Simulation summary

We ran PET-OMat-S (machine-learned potential) on MoVTaO<sub>8</sub> [#1] (P1 site ordering, fraction of unlike pairs = 100%) and found that its volume per atom is 13.8 Å³/atom.

We ran hybrid DFT (HSE06) on Sn2Ge5Si [P3m1] (+2.25% shear strain between [11-20] and [1-100]) (remark: doubtful: the step to a band edge, which was taken from another method's bands, may not hold here) and found that its calculated E<sub>gap</sub> is 0.00 eV.

When Nb<sub>3</sub>TaS<sub>8</sub> [#10] (-2% biaxial strain parallel to (001)) is calculated with PBE+D3(BJ), the density of states within about 0.4 eV of the Fermi energy is 0.450 states/eV per atom, the total energy per atom referenced to zero strain is 10.10 meV/atom and the mean in-plane stress (negative in compression) is -4.202 GPa.

We ran rev-vdW-DF2 on Ti3SnS8 [P-4m2] and found that its ΔH<sub>f</sub> is -0.96 eV/atom.